Calculated properties

rearranged form of amorphous HfO2 with F, then modified (added HF: 1.7 per nm²), recoil ejection of HfF5 from the surface, whole-group outward normal kick of HfF5 (shared ligands counted), surface bonds 1 Hf-O + 4 F-Hf, Hf depth 1.84 Å below the highest atom, 1.19 nm² cell at 0 K by RPBE on r²SCAN geometries (remark: not checked against measurements; a learned potential made the glass) → frozen-atom removal energy (to take neutral HfF5 far away with every atom frozen) 11.45 eV